Relaxed structures from a DFT study of Ru(CO)4 adsorbed on Ru/Si-terminated CsCl-type RuSi(110) precovered with 5.1 Cl per nm²

They can include metastable forms and reference structures, such as a clean host or a free molecule. Learned potentials proposed many of the starting structures, and made any amorphous part.

A slab (C4Cl5O4Ru33Si32), relaxed in rev-vdW-DF2 with the first 32 atoms held:
78
Lattice="10.1525 0 0 -3.3842 9.5719 0 0 0 22.5" pbc="T T F"
Ru 0.846 1.196 6
Si 3.384 1.196 6
Ru 5.922 1.196 6
Si 8.46 1.196 6
Si 0 3.59 6
Ru 2.538 3.59 6
Si 5.076 3.59 6
Ru 7.614 3.59 6
Ru -0.846 5.982 6
Si 1.692 5.982 6
Ru 4.23 5.982 6
Si 6.768 5.982 6
Si -1.692 8.375 6
Ru 0.846 8.375 6
Si 3.384 8.375 6
Ru 5.922 8.375 6
Si 0 0 8.072
Ru 2.538 0 8.072
Si 5.076 0 8.072
Ru 7.614 0 8.072
Ru -0.846 2.393 8.072
Si 1.692 2.393 8.072
Ru 4.23 2.393 8.072
Si 6.768 2.393 8.072
Si -1.692 4.786 8.072
Ru 0.846 4.786 8.072
Si 3.384 4.786 8.072
Ru 5.922 4.786 8.072
Ru -2.538 7.179 8.072
Si 0 7.179 8.072
Ru 2.538 7.179 8.072
Si 5.076 7.179 8.072
Ru 5.944 1.197 10.023
Ru 0.859 1.198 10.107
Si 8.462 1.199 10.146
Ru 2.494 3.618 10.103
Si 5.076 3.57 10.142
Ru 7.629 3.601 10.09
Ru 4.232 5.992 10.085
Ru 0.824 8.345 10.068
Ru 5.974 8.349 10.11
Si 3.411 1.157 10.161
Si -0.013 3.588 10.198
Ru -0.852 5.98 10.18
Si 1.706 6.018 10.2
Si 6.752 5.977 10.211
Si -1.672 8.377 10.217
Si 3.371 8.403 10.188
Ru 4.245 2.329 12.044
Ru 7.619 0.064 12.09
Ru 9.248 2.372 12.121
Si 3.377 4.78 12.139
Ru 5.827 4.759 12.107
Ru 2.549 7.278 12.139
Ru 2.599 0.039 12.155
Si 8.431 4.733 12.197
Si -3.352 9.496 12.222
Si 6.713 2.391 12.308
Si 1.636 2.468 12.275
Ru 0.927 4.796 12.285
Ru 7.559 7.17 12.321
Si 0.076 7.316 12.258
Si 5.073 7.148 12.418
Si 5.136 0.011 12.78
Cl 9.173 0.786 14.188
Cl 2.273 1.511 14.243
Ru -0.805 5.959 14.236
Cl 6.141 3.503 14.302
C 1.045 4.841 14.326
Cl 3.896 7.062 14.358
C 7.567 7.114 14.397
Cl 5.283 0.215 14.878
O 1.716 4.497 15.225
O 6.941 7.517 15.303
C -1.391 4.718 15.57
C -0.108 7.061 15.639
O 8.532 4.003 16.441
O 0.242 7.647 16.562

A slab (C4Cl5O4Ru33Si32), relaxed in rev-vdW-DF2 with the first 32 atoms held:
78
Lattice="10.1525 0 0 -3.3842 9.5719 0 0 0 22.5" pbc="T T F"
Ru 0.846 1.196 6
Si 3.384 1.196 6
Ru 5.922 1.196 6
Si 8.46 1.196 6
Si 0 3.59 6
Ru 2.538 3.59 6
Si 5.076 3.59 6
Ru 7.614 3.59 6
Ru -0.846 5.982 6
Si 1.692 5.982 6
Ru 4.23 5.982 6
Si 6.768 5.982 6
Si -1.692 8.375 6
Ru 0.846 8.375 6
Si 3.384 8.375 6
Ru 5.922 8.375 6
Si 0 0 8.072
Ru 2.538 0 8.072
Si 5.076 0 8.072
Ru 7.614 0 8.072
Ru -0.846 2.393 8.072
Si 1.692 2.393 8.072
Ru 4.23 2.393 8.072
Si 6.768 2.393 8.072
Si -1.692 4.786 8.072
Ru 0.846 4.786 8.072
Si 3.384 4.786 8.072
Ru 5.922 4.786 8.072
Ru -2.538 7.179 8.072
Si 0 7.179 8.072
Ru 2.538 7.179 8.072
Si 5.076 7.179 8.072
Ru 5.928 1.219 10.034
Ru 0.839 1.205 10.095
Ru 2.489 3.63 10.105
Si 5.078 3.599 10.142
Ru 7.642 3.591 10.1
Ru 4.237 5.984 10.118
Ru 5.959 8.342 10.108
Ru 0.82 8.353 10.063
Si 3.41 1.196 10.18
Si 8.451 1.173 10.166
Si 0.001 3.582 10.219
Ru -0.846 5.972 10.176
Si 1.684 6.005 10.21
Si 6.788 5.961 10.198
Si -1.663 8.4 10.204
Si 3.34 8.391 10.158
Ru 2.628 0.062 12.14
Ru 4.261 2.433 12.07
Ru 5.943 4.706 12.131
Ru 2.548 7.26 12.138
Ru 4.151 9.546 12.081
Si 6.756 9.558 12.14
Si 6.761 2.315 12.158
Ru 9.285 2.316 12.165
Si 8.422 4.731 12.235
Si 3.294 4.805 12.228
Si 5.198 7.131 12.223
Ru 0.857 4.744 12.315
Ru -2.542 7.254 12.272
Si 0.11 7.315 12.27
Si 1.669 2.407 12.393
Si 5.079 0.095 12.786
Cl 4.487 4.279 14.188
Ru -0.877 6.037 14.234
Cl 4.111 7.616 14.162
Cl 2.087 1.294 14.322
C -2.533 7.37 14.337
C 0.835 4.774 14.402
Cl 8.963 2.067 14.519
Cl 5.29 0.384 14.87
O 7.044 7.895 15.214
O 1.467 4.365 15.299
C 8.276 4.985 15.5
C -0.073 7.063 15.646
O 7.621 4.493 16.304
O 0.365 7.605 16.558

A slab (C4Cl5O4Ru33Si32), relaxed in rev-vdW-DF2 with the first 32 atoms held:
78
Lattice="10.1525 0 0 -3.3842 9.5719 0 0 0 22.5" pbc="T T F"
Ru 0.846 1.196 6
Si 3.384 1.196 6
Ru 5.922 1.196 6
Si 8.46 1.196 6
Si 0 3.59 6
Ru 2.538 3.59 6
Si 5.076 3.59 6
Ru 7.614 3.59 6
Ru -0.846 5.982 6
Si 1.692 5.982 6
Ru 4.23 5.982 6
Si 6.768 5.982 6
Si -1.692 8.375 6
Ru 0.846 8.375 6
Si 3.384 8.375 6
Ru 5.922 8.375 6
Si 0 0 8.072
Ru 2.538 0 8.072
Si 5.076 0 8.072
Ru 7.614 0 8.072
Ru -0.846 2.393 8.072
Si 1.692 2.393 8.072
Ru 4.23 2.393 8.072
Si 6.768 2.393 8.072
Si -1.692 4.786 8.072
Ru 0.846 4.786 8.072
Si 3.384 4.786 8.072
Ru 5.922 4.786 8.072
Ru -2.538 7.179 8.072
Si 0 7.179 8.072
Ru 2.538 7.179 8.072
Si 5.076 7.179 8.072
Ru 5.916 1.218 10.023
Ru 0.855 1.201 10.084
Si 8.442 1.19 10.141
Ru 2.497 3.629 10.109
Si 5.078 3.592 10.145
Ru 7.62 3.608 10.091
Ru 4.227 5.995 10.105
Ru 0.825 8.344 10.068
Ru 5.964 8.344 10.102
Si 3.414 1.193 10.187
Si 0 3.573 10.211
Ru -0.847 5.977 10.181
Si 1.687 6.002 10.217
Si 6.771 5.971 10.199
Si -1.664 8.4 10.2
Si 3.338 8.388 10.161
Ru 4.168 9.566 12.044
Ru 2.626 0.042 12.139
Ru 9.313 2.296 12.106
Ru 4.29 2.417 12.089
Ru 5.92 4.725 12.121
Si 6.764 9.563 12.139
Si 8.421 4.742 12.199
Si 3.304 4.789 12.22
Ru 2.556 7.249 12.154
Si 6.785 2.342 12.305
Ru 0.858 4.732 12.32
Si 5.162 7.152 12.281
Ru -2.558 7.258 12.286
Si 0.105 7.296 12.261
Si 1.664 2.38 12.418
Si 5.066 0.057 12.777
Cl 4.451 4.113 14.187
Ru -0.881 6.012 14.238
Cl 4.044 7.417 14.25
Cl 8.02 2.168 14.299
C -2.555 7.38 14.329
Cl 1.973 1.24 14.358
C 0.804 4.722 14.397
Cl 5.21 0.263 14.875
O 7.048 7.896 15.227
O 1.395 4.268 15.302
C 8.309 5.038 15.577
C -0.076 7.038 15.64
O 7.725 4.578 16.453
O 0.359 7.56 16.566

A slab (C4Cl5O4Ru33Si32), relaxed in rev-vdW-DF2 with the first 32 atoms held:
78
Lattice="10.1525 0 0 -3.3842 9.5719 0 0 0 22.5" pbc="T T F"
Ru 0.846 1.196 6
Si 3.384 1.196 6
Ru 5.922 1.196 6
Si 8.46 1.196 6
Si 0 3.59 6
Ru 2.538 3.59 6
Si 5.076 3.59 6
Ru 7.614 3.59 6
Ru -0.846 5.982 6
Si 1.692 5.982 6
Ru 4.23 5.982 6
Si 6.768 5.982 6
Si -1.692 8.375 6
Ru 0.846 8.375 6
Si 3.384 8.375 6
Ru 5.922 8.375 6
Si 0 0 8.072
Ru 2.538 0 8.072
Si 5.076 0 8.072
Ru 7.614 0 8.072
Ru -0.846 2.393 8.072
Si 1.692 2.393 8.072
Ru 4.23 2.393 8.072
Si 6.768 2.393 8.072
Si -1.692 4.786 8.072
Ru 0.846 4.786 8.072
Si 3.384 4.786 8.072
Ru 5.922 4.786 8.072
Ru -2.538 7.179 8.072
Si 0 7.179 8.072
Ru 2.538 7.179 8.072
Si 5.076 7.179 8.072
Ru 0.862 1.202 10.034
Si 3.379 1.189 10.13
Ru 5.944 1.19 10.11
Ru 2.502 3.619 10.084
Ru 7.591 3.613 10.094
Ru 4.21 5.996 10.098
Ru 0.87 8.338 10.111
Ru 5.936 8.338 10.065
Si 8.507 1.175 10.166
Si -0.002 3.588 10.173
Si 5.038 3.615 10.168
Ru -0.861 5.993 10.186
Si 1.718 5.987 10.237
Si 6.754 5.98 10.216
Si -1.719 8.406 10.213
Si 3.421 8.388 10.195
Ru 2.533 0.041 12.091
Ru 7.75 0.052 12.143
Ru -0.816 2.375 12.078
Si 1.651 2.396 12.147
Ru 4.158 2.37 12.06
Ru 5.891 4.732 12.144
Si 6.724 2.451 12.209
Si 8.409 4.702 12.226
Ru 2.595 7.222 12.207
Si 5.096 7.268 12.161
Si 1.753 9.522 12.202
Ru 0.915 4.767 12.269
Si 0.01 7.214 12.251
Ru 7.526 7.232 12.303
Si 3.38 4.755 12.454
Si 0.129 0.076 12.864
Cl 4.166 0.709 14.148
Cl 7.333 1.54 14.193
Ru -0.89 5.895 14.21
C 7.382 6.948 14.342
C 0.833 4.734 14.403
Cl 4.644 4.651 14.372
Cl 2.75 7.415 14.564
Cl 0.323 0.621 14.911
O 6.643 7.123 15.232
O 1.446 4.211 15.251
C 8.453 4.684 15.473
C -0.285 7.154 15.563
O 7.97 4.008 16.265
O -0.048 7.871 16.426

A slab (C4Cl5O4Ru33Si32), relaxed in rev-vdW-DF2 with the first 32 atoms held:
78
Lattice="10.1525 0 0 -3.3842 9.5719 0 0 0 27.5" pbc="T T F"
Ru 0.846 1.196 6
Si 3.384 1.196 6
Ru 5.922 1.196 6
Si 8.46 1.196 6
Si 0 3.59 6
Ru 2.538 3.59 6
Si 5.076 3.59 6
Ru 7.614 3.59 6
Ru -0.846 5.982 6
Si 1.692 5.982 6
Ru 4.23 5.982 6
Si 6.768 5.982 6
Si -1.692 8.375 6
Ru 0.846 8.375 6
Si 3.384 8.375 6
Ru 5.922 8.375 6
Si 0 0 8.072
Ru 2.538 0 8.072
Si 5.076 0 8.072
Ru 7.614 0 8.072
Ru -0.846 2.393 8.072
Si 1.692 2.393 8.072
Ru 4.23 2.393 8.072
Si 6.768 2.393 8.072
Si -1.692 4.786 8.072
Ru 0.846 4.786 8.072
Si 3.384 4.786 8.072
Ru 5.922 4.786 8.072
Ru -2.538 7.179 8.072
Si 0 7.179 8.072
Ru 2.538 7.179 8.072
Si 5.076 7.179 8.072
Ru 0.861 1.193 10.126
Ru 5.922 1.196 10.107
Ru 2.546 3.577 10.126
Ru 7.63 3.584 10.087
Ru -0.837 5.969 10.088
Ru 4.235 5.975 10.081
Si 6.777 5.976 10.143
Ru 0.844 8.375 10.109
Ru 5.93 8.375 10.083
Si 3.379 1.2 10.227
Si 8.462 1.207 10.157
Si 0.006 3.586 10.227
Si 5.087 3.579 10.186
Si 1.685 5.978 10.156
Si -1.679 8.369 10.186
Si 3.387 8.373 10.197
Ru 7.639 0.06 12.133
Ru 5.923 4.85 12.108
Ru 2.499 7.137 12.13
Ru 7.55 7.158 12.109
Si 1.67 2.409 12.25
Ru 4.228 2.433 12.183
Ru 9.222 2.371 12.168
Ru 0.84 4.879 12.168
Si 5.013 7.225 12.155
Si 1.728 9.549 12.153
Ru -0.884 9.561 12.184
Si 6.722 2.439 12.317
Si -1.619 4.736 12.288
Si 3.449 4.759 12.257
Si -0.058 7.206 12.312
Si -3.337 9.519 12.255
Cl 9.092 0.764 14.243
Cl 2.303 5.511 14.244
Cl 7.429 5.526 14.22
Cl 5.539 2.279 14.373
Cl -0.286 8.367 14.368
O 0.059 3.529 15.876
C 0.882 2.945 16.434
O -2.738 8.913 16.942
O 4.173 4.397 16.963
O 4.858 0.157 17.111
C 1.258 0.305 17.061
C 3.48 3.489 17.071
C 3.919 0.815 17.21
Ru 2.333 1.923 17.203

A slab (C4Cl5O4Ru33Si32), relaxed in rev-vdW-DF2 with the first 32 atoms held:
78
Lattice="10.1525 0 0 -3.3842 9.5719 0 0 0 27.5" pbc="T T F"
Ru 0.846 1.196 6
Si 3.384 1.196 6
Ru 5.922 1.196 6
Si 8.46 1.196 6
Si 0 3.59 6
Ru 2.538 3.59 6
Si 5.076 3.59 6
Ru 7.614 3.59 6
Ru -0.846 5.982 6
Si 1.692 5.982 6
Ru 4.23 5.982 6
Si 6.768 5.982 6
Si -1.692 8.375 6
Ru 0.846 8.375 6
Si 3.384 8.375 6
Ru 5.922 8.375 6
Si 0 0 8.072
Ru 2.538 0 8.072
Si 5.076 0 8.072
Ru 7.614 0 8.072
Ru -0.846 2.393 8.072
Si 1.692 2.393 8.072
Ru 4.23 2.393 8.072
Si 6.768 2.393 8.072
Si -1.692 4.786 8.072
Ru 0.846 4.786 8.072
Si 3.384 4.786 8.072
Ru 5.922 4.786 8.072
Ru -2.538 7.179 8.072
Si 0 7.179 8.072
Ru 2.538 7.179 8.072
Si 5.076 7.179 8.072
Ru 0.868 1.194 10.11
Ru 5.912 1.196 10.115
Ru 2.55 3.576 10.128
Ru 7.613 3.581 10.095
Ru -0.841 5.959 10.077
Ru 4.235 5.98 10.108
Si 6.769 5.979 10.143
Ru 0.845 8.376 10.111
Ru 5.907 8.39 10.091
Si 3.38 1.191 10.227
Si 8.463 1.201 10.153
Si 0.009 3.591 10.216
Si 5.085 3.583 10.2
Si 1.683 5.985 10.162
Si -1.675 8.366 10.169
Si 3.377 8.378 10.206
Ru 9.272 2.37 12.141
Ru 5.998 4.822 12.142
Ru 2.491 7.141 12.147
Ru 7.593 7.155 12.074
Ru 7.636 0.092 12.162
Si 1.667 2.4 12.234
Ru 4.226 2.408 12.219
Si 6.742 2.458 12.202
Si 3.443 4.738 12.196
Si -1.64 4.767 12.207
Ru 0.836 4.877 12.167
Si 5.005 7.249 12.23
Si -3.331 9.544 12.204
Ru -0.9 9.562 12.182
Si 1.742 9.557 12.198
Si -0.055 7.205 12.355
Cl 9.04 0.628 14.229
Cl 2.364 5.478 14.21
Cl 5.816 6.344 14.249
Cl -0.406 8.347 14.388
Cl 4.837 2.357 14.608
O 0.965 0.952 16.656
C 2.054 1.325 16.676
Ru 3.872 1.965 16.924
C 4.473 0.123 17.134
C 3.155 3.744 17.24
O 1.444 8.621 17.335
O 2.729 4.778 17.504
C 5.458 2.511 17.894
O 6.361 2.82 18.536

A slab (Cl5Ru32Si32), relaxed in rev-vdW-DF2 with the first 32 atoms held:
69
Lattice="10.1525 0 0 -3.3842 9.5719 0 0 0 22.5" pbc="T T F"
Ru 0.846 1.196 6
Si 3.384 1.196 6
Ru 5.922 1.196 6
Si 8.46 1.196 6
Si 0 3.59 6
Ru 2.538 3.59 6
Si 5.076 3.59 6
Ru 7.614 3.59 6
Ru -0.846 5.982 6
Si 1.692 5.982 6
Ru 4.23 5.982 6
Si 6.768 5.982 6
Si -1.692 8.375 6
Ru 0.846 8.375 6
Si 3.384 8.375 6
Ru 5.922 8.375 6
Si 0 0 8.072
Ru 2.538 0 8.072
Si 5.076 0 8.072
Ru 7.614 0 8.072
Ru -0.846 2.393 8.072
Si 1.692 2.393 8.072
Ru 4.23 2.393 8.072
Si 6.768 2.393 8.072
Si -1.692 4.786 8.072
Ru 0.846 4.786 8.072
Si 3.384 4.786 8.072
Ru 5.922 4.786 8.072
Ru -2.538 7.179 8.072
Si 0 7.179 8.072
Ru 2.538 7.179 8.072
Si 5.076 7.179 8.072
Ru 5.943 1.198 10.025
Ru 0.868 1.21 10.104
Ru 2.542 3.604 10.076
Ru 7.63 3.6 10.091
Ru -0.852 5.977 10.102
Ru 4.24 6 10.102
Ru 0.822 8.341 10.071
Ru 5.941 8.387 10.076
Si 3.417 1.159 10.176
Si 8.456 1.2 10.154
Si 0.005 3.606 10.189
Si 5.086 3.579 10.163
Si 1.699 6 10.192
Si 6.768 5.997 10.2
Si -1.683 8.367 10.203
Si 3.357 8.393 10.215
Ru 7.608 0.056 12.11
Ru 4.249 2.342 12.068
Ru 9.25 2.373 12.13
Ru 0.88 4.799 12.137
Ru 5.86 4.786 12.137
Ru 2.596 0.037 12.173
Si -1.662 4.786 12.2
Si 3.373 4.761 12.168
Ru 2.516 7.25 12.176
Ru 7.605 7.168 12.159
Si 6.79 9.507 12.195
Si 6.716 2.4 12.313
Si 1.623 2.459 12.288
Si 0.02 7.267 12.275
Si 5.057 7.141 12.449
Si 1.711 9.534 12.829
Cl 9.104 0.792 14.199
Cl 2.222 1.502 14.268
Cl 6.339 3.557 14.329
Cl 3.838 7.026 14.393
Cl 5.202 0.171 14.931
